When the LaScP2 (11-20) surface (R-3m) (11.9 Å film) is calculated with PBEsol, the surface energy is 1.38 J/m².
When the Ga5AlP4As2 (010) surface (Cm) (11.7 Å film) is calculated with PET-OMat-S (machine-learned potential), the surface energy is 0.63 J/m².
When the Mg5Zn4Al4 (101) surface (I4/m) (7.6 Å film) is calculated with SOGGA (remark: doubtful: it includes the strain energy of another functional's geometry), the surface energy is 1.02 J/m².
We ran rVV10 on the Mg2Rh (110) surface (I4/mmm) (8.9 Å film) (remark: doubtful: it includes the strain energy of another functional's geometry) and found that its surface energy is 1.41 J/m².
We ran HSE06 on the RhPt8Pd2 (100) surface (C2/m) (13.6 Å film) (remark: doubtful: it includes the strain energy of another functional's geometry) and found that its surface energy is 1.77 J/m².
We ran r2SCAN on the Mg2YCu2Ge2 (11-20) surface (R-3m) (6.3 Å film) (remark: doubtful: the cells may differ in a second way, such as a distortion that only some of them made, so their differences needn't come from the stated change) and found that its surface energy is 1.18 J/m².
When the Hf4ZrCo5 (110) surface (P4/mmm) (8.8 Å film) is calculated with HSE06 (remark: doubtful: it includes the strain energy of another functional's geometry), the surface energy is 2.36 J/m².
When the InGa4NAs4 (11-20) surface (R3m) (5.9 Å film) is calculated with PBEsol, the surface energy is 0.71 J/m².
We ran PBEsol on the TaNb6 (100) surface (I4/mmm) (8.2 Å film) and found that its surface energy is 2.62 J/m².
When the NbCu2 (11-20) surface (P6/mmm) (10.6 Å film) is calculated with WC (remark: doubtful: it includes the strain energy of another functional's geometry), the surface energy is 2.67 J/m².
We ran r2SCAN on the Cd3HgSeTe3 (010) surface (Cm) (11.3 Å film) and found that its surface energy is 0.24 J/m².
We ran PET-OMat-S (machine-learned potential) on the (100) surface of MgLa2Co2 (C2/m) (8.7 Å film) and found that its surface energy is 0.73 J/m².